First-principles data

1. RaRu2P2 in I4/mmm: r²SCAN ΔH_f -1.02 eV atom⁻¹
2. trigonal Mo₂TcH in P3̄m1: GGA-PBEsol volume per atom 11.7 Å3/atom
3. tetragonal Al₄SiTe₄ in I4̄: GGA-PBE electron band mass 0.44 m0
4. trigonal Ra₃BaPt₂ in P3m1: linear response in PBEsol λ_e-ph 0.14
5. tetragonal BaCd₂Ge₂ in I4/mmm: r²SCAN magnetic moment per atom 0.00 Bohr magnetons per atom
6. R-Nb₂O₅ in C2/m: r²SCAN (remark: without LO-TO splitting) top zone-centre optical mode 826 cm^-1 [experiment: highest zone-centre phonon 995 cm⁻¹ (N, 298 K)]
7. tetragonal CdBr₂F₈ in P4/mcc: HSE theoretical direct band gap 4.19 eV
8. orthorhombic ordered K₂Mg₀.₅Zn₀.₅O₂ in I222: r²SCAN ΔH_f -1.69 eV atom⁻¹
9. trigonal Hg₂HfCl₆ in P312: r²SCAN+rVV10 ΔH_f -1.45 eV atom⁻¹
10. orthorhombic LiPdH in Pmmm: r²SCAN mass per unit volume 6.42 g cm⁻³, E_hull (compound itself excluded from the hull) 37 meV/atom, density of states at the Fermi energy 0.13 per eV per atom
11. AlPS4 in P-42c: r²SCAN ΔH_f -0.67 eV atom⁻¹
12. SrSbS2Cl in Pnma: r²SCAN+rVV10 mass per unit volume 3.92 g cm⁻³, energy of cohesion 3.96 eV atom⁻¹